Within DFT-PBE, a two-dimensional crystal of TaS2 (remark: without LO-TO splitting) is found to have an ω_max(Γ) of 384 cm-1.